DFT results

optB88-vdW predicts that InGa2TeSSe [Cm] (remark: doubtful: it includes the strain energy of another functional's geometry) has a formation energy of -0.52 eV per atom.

DFT-HSE06 predicts that Hf4AlC2Se [P-6m2] (remark: doubtful: it includes the strain energy of another functional's geometry) has a formation energy of -1.04 eV per atom.

mBEEF predicts that Cs4RbCuSb2 [R-3m] (remark: doubtful: it includes the strain energy of another functional's geometry) has a formation energy of -0.41 eV per atom.

r2SCAN+SOC gives Y$_2$Pt$_6$P [R-3m] (remark: doubtful: it includes the strain energy of another functional's geometry) a formation energy of -1.07 eV per atom.